[DFT-HSE06] HfSiO4 (I41/amd), Cl on O's site (remark: this method missed its lab check): highest stable charge = 1 e, lowest stable charge = -1 e
[DFT-HSE06] tetragonal tin(II) oxide, chlorine interstitial (remark: a lower state may be missing; this method missed its lab check): highest stable charge = 1 e, lowest stable charge = 0.00 e